* Y5Ru (space group C2/m): r2SCAN meta-GGA ΔH_f -0.1 eV/atom